DFT results

At the HSE06 hybrid DFT level, an Au dopant on a Zr site (AuZr) in monoclinic ZrO₂ in P2₁/c (total magnetization (μB): 0 for q = +1, 1 for q = 0) (remark: one charge is never the lowest (negative U); such energies were too low in their lab check) shows a classical (Franck-Condon) emission energy for radiative electron capture at charge +1 of 0.95 eV.

At the r2SCAN meta-GGA level, a W dopant on a Hf site neighboring H in an interstitial position (W_Hf–Hᵢ) in ordered Hf₀.₅Zr₀.₅O₂ in Pc (spin-polarized, total moment 1 μB at charge state 0 and 2 μB at charge state -1, not the lowest-energy structure but a metastable one at charge state 0) (remark: such energies were too low in their lab check) shows a classical (Franck-Condon) emission energy for radiative electron capture at charge 0 of 0.25 eV and an E_opt (vertical), electron photoionization to the conduction band from charge -1 of 2.25 eV.

At the HISS level, a Sn dopant on a Zn site (SnZn) in ZnTe (total magnetization (μB): 1 for q = +1, 0 for q = 0) (remark: such values missed their lab check) shows a classical (Franck-Condon) emission energy for radiative electron capture at charge +1 of 1.09 eV, an E_opt (vertical), electron photoionization to the conduction band from charge 0 of 1.68 eV, a vertical emission energy for radiative hole capture at charge state 0 of 0.95 eV and an optical ionization energy (vertical) for hole detrapping from charge +1 of 1.54 eV.

At the HISS level, a Sb dopant on a Cd site (SbCd) in CdTe (total magnetization (μB): 1 for q = +2, 0 for q = +1) (remark: such values missed their lab check) shows a classical (Franck-Condon) emission energy for radiative electron capture at charge +2 of 1.35 eV and an optical ionization energy (vertical) for hole detrapping from charge +2 of 0.50 eV.

According to r2SCAN meta-GGA, a Zn dopant on an Al site neighboring a vacancy on the Al sublattice (ZnAl–VAl) in AlN (spin-polarized, total moment 2 μB at charge state -2 and 1 μB at charge state -3, not the lowest-energy structure but a metastable one at charge state -3) (remark: the pair isn't bound at some charges; such energies were too low in their lab check) has a classical (Franck-Condon) emission energy for radiative electron capture at charge -2 of 1.80 eV, an E_opt (vertical), electron photoionization to the conduction band from charge -3 of 2.97 eV, a vertical emission energy for radiative hole capture at charge state -3 of 1.94 eV and an optical ionization energy (vertical) for hole detrapping from charge -2 of 3.10 eV.

According to HSE06 hybrid DFT, Mn on Al's site in α-Al2O3 in R-3c (net spin 4 μB at charge 0 and 5 μB at charge -1) (remark: such energies were too low in their lab check) has a classical (Franck-Condon) emission energy for radiative electron capture at charge 0 of 2.54 eV, an E_opt (vertical), electron photoionization to the conduction band from charge -1 of 5.85 eV, a vertical emission energy for radiative hole capture at charge state -1 of 2.26 eV and an optical ionization energy (vertical) for hole detrapping from charge 0 of 5.57 eV.

At the DD-r2SCAN level, Cu on Si's site in zinc-blende SiGe in F-43m (an ordered alloy, net spin 1 μB at charge 0 and 0 μB at charge -1) (remark: the spin is unsure; a lower electronic state was found; such values missed their lab check) shows a classical (Franck-Condon) emission energy for radiative electron capture at charge 0 of 0.59 eV and an optical ionization energy (vertical) for hole detrapping from charge 0 of 0.50 eV.

According to DD-r2SCAN, a Ca dopant on a Hf site neighboring a vacancy on the O sublattice (CaHf–VO) in baddeleyite-type HfO₂ (O site in a shell of 3 Hf, mean radius 2.08 Å, charge states +2 and +1 with net moments of 0 μB and 1 μB respectively, the +1 state being metastable) (remark: one charge is never the lowest (negative U); such values missed their lab check) has a classical (Franck-Condon) emission energy for radiative electron capture at charge +2 of 1.10 eV and an E_opt (vertical), electron photoionization to the conduction band from charge +1 of 3.51 eV.

According to HSE06 hybrid DFT, an As dopant on a N site neighboring an As dopant on a N site (AsN–AsN) in GaN (total magnetization (μB): 0 for q = +2, 1 for q = +1) (remark: such energies were too low in their lab check) has a classical (Franck-Condon) emission energy for radiative electron capture at charge +2 of 1.08 eV, an E_opt (vertical), electron photoionization to the conduction band from charge +1 of 2.90 eV, a vertical emission energy for radiative hole capture at charge state +1 of 0.31 eV and an optical ionization energy (vertical) for hole detrapping from charge +2 of 2.13 eV.

According to r2SCAN meta-GGA, a vacancy on the Mg sublattice (VMg) in MgO (total magnetization (μB): 4 for q = +2, 3 for q = +1) (remark: the spin is unsure; one charge would lose its carrier to a band; depends on the cell's size; such energies were too low in their lab check) has a classical (Franck-Condon) emission energy for radiative electron capture at charge +2 of 5.63 eV and an optical ionization energy (vertical) for hole detrapping from charge +2 of 0.06 eV.

At the HISS level, a Ge dopant on a Zn site (GeZn) in ZnSe (total magnetization (μB): 1 for q = +1, 0 for q = 0) (remark: such values missed their lab check) shows a classical (Franck-Condon) emission energy for radiative electron capture at charge +1 of 0.82 eV, an E_opt (vertical), electron photoionization to the conduction band from charge 0 of 1.80 eV, a vertical emission energy for radiative hole capture at charge state 0 of 1.06 eV and an optical ionization energy (vertical) for hole detrapping from charge +1 of 2.04 eV.

According to HISS, an Os dopant on a Ti site (OsTi) in rutile TiO₂ in P4₂/mnm (total magnetization (μB): 0 for q = +4, 1 for q = +3) (remark: an unsure charge correction; depends on the cell's size; such values missed their lab check) has a classical (Franck-Condon) emission energy for radiative electron capture at charge +4 of 2.46 eV.

At the HISS level, a Ca dopant on a Sn site (CaSn) in rutile SnO₂ in P4₂/mnm (total magnetization (μB): 2 for q = 0, 1 for q = -1) (remark: such values missed their lab check) shows a classical (Franck-Condon) emission energy for radiative electron capture at charge 0 of 1.05 eV, an E_opt (vertical), electron photoionization to the conduction band from charge -1 of 3.85 eV, a vertical emission energy for radiative hole capture at charge state -1 of 0.20 eV and an optical ionization energy (vertical) for hole detrapping from charge 0 of 3.00 eV.

At the DD-r2SCAN level, a F dopant on a C site (FC) in zinc blende SiC (total magnetization (μB): 1 for q = +2, 0 for q = +1) (remark: such values missed their lab check) shows a classical (Franck-Condon) emission energy for radiative electron capture at charge +2 of 0.72 eV, an E_opt (vertical), electron photoionization to the conduction band from charge +1 of 2.29 eV, a vertical emission energy for radiative hole capture at charge state +1 of 0.31 eV and an optical ionization energy (vertical) for hole detrapping from charge +2 of 1.88 eV.

At the HISS level, H in an interstitial position (Hᵢ) in GaP (spin-polarized, total moment 1 μB at charge state 0 and 0 μB at charge state -1, not the lowest-energy structure but a metastable one at charge state 0) (remark: one charge is never the lowest (negative U); such values missed their lab check) shows a classical (Franck-Condon) emission energy for radiative electron capture at charge 0 of 1.09 eV, an E_opt (vertical), electron photoionization to the conduction band from charge -1 of 2.25 eV, a vertical emission energy for radiative hole capture at charge state -1 of 0.30 eV and an optical ionization energy (vertical) for hole detrapping from charge 0 of 1.45 eV.

At the HSE06 hybrid DFT level, an Au dopant on a Ga site (AuGa) in β-Ga₂O₃ (gallium site having 6 oxygen neighbours, mean distance 2.00 Å, excess of spin-up over spin-down worth 0 μB at charge 0 and 1 μB at charge -1) (remark: the host also self-traps holes; such energies were too low in their lab check) shows a vertical emission energy for radiative hole capture at charge state -1 of 1.89 eV.